First-principles data

Formula  Case  Theory  Remark  Result
alpha-cristobalite SiO2 (101) surface, single silanol coverage 4.9 /nm²  reaction OH* + CF3COOH → O2CCF3* + H2O (surface group's replacement), slab model with a 1.63 nm² lateral cell  HSE06-D3(BJ)//r²SCAN+rVV10  not checked against measurements; a higher saddle may lie on the way; the saddle covers only a later part of the step; the saddle covers only part of the step  E_a,rev (from adsorbed products) 0.66 eV
threefold As with two Ga and one As neighbour, carrying a dangling bond, near the interface of Al2O3 on As-terminated GaAs(001)  1.6 Å into the GaAs from interface 2, the lower As-terminated (001) face of GaAs against Al2O3, total charge 0, reaction: As• + NH3 → As-NH2 + H  LC-ωPBE  one path at one site in one model; the released atom ends up bonded, not free; an end point may not be fully relaxed; more than one step, with one saddle converged; not checked against measurements  reverse activation energy 1.33 eV
H-terminated Si0.5Ge0.5(100)-(2×1) with one H per dimer atom  etch step (*Si)Ge(OH)3 + H2O(g) + H2O(g) → *SiH + Ge(OH)4(g) + H2O(g) (H2O breaking the last Ge-Si back bond, with a second H2O as the proton's relay; once the site has reacted with 2 H2O), initial d(Ge-O) = 1.78, 1.79, 1.80 Å and d(Ge-Si) = 2.40 Å at the reacting Ge, 2.40 Å bond broken, cell area 1.22 nm²  HSE06-D3(BJ)//r²SCAN+rVV10 with a ωB97M-V cluster correction  r2SCAN+rVV10 missed its lab check on barriers; may include the relief of strain in an etched pit; one random arrangement of the alloy; the relay never takes the proton  E_a,rev (from adsorbed products) 2.12 eV